Zn3SeTe2 (P3m1); GLLB-SC; conduction-band effective mass 0.12 mₑ
Sb₃Ga₃Se₆TeS₂, ultrathin sheet; GGA-PBE; conduction-band effective mass 0.33 mₑ
ordered Ga₀.₅Al₀.₅As (P3m1, trigonal), tin substituting for aluminum (site 2 of 2), 1 in 8; GGA-PBEsol; a-axis length 4.038 angstrom; cell length c 13.18 angstrom; average bond length at the dopant site (4 nearest neighbors) 2.636 angstrom; relative change in volume per atom 2.053 %
Cs₂PtBr₆, film with its surfaces parallel to the (110) planes, about 8 Å thick (on the ordered crystal's own axes), with I for the outermost Br; GGA-PBE; theoretical E_gap 1.02 eV
wurtzite CdS, selenium substituting for sulfur, 1 in 18; GGA-PBE; a-axis length 4.198 angstrom; cell length c 6.835 angstrom; average bond length at the dopant site (4 nearest neighbors) 2.653 angstrom; relative change in volume per atom 0.740 %
LiC6 (P6/mmm), (10-10) surface, 7.5 Å film; GGA-PBEsol; vacuum work function 5.58 eV
ordered Cd₀.₈Zn₀.₂Te (112̄0) surface (R3m, rhombohedral), 6.8 Å film; GGA-PBEsol; electron affinity 3.71 eV
rock salt NaCl (110) surface (Fm3̄m, cubic), 9.9 Å film; MACE-MPA-0 (machine-learned potential); surface energy γ 0.36 J/m^2 [experiment: NaCl (Fm-3m): surface energy = 0.3 J/m² (experimental)]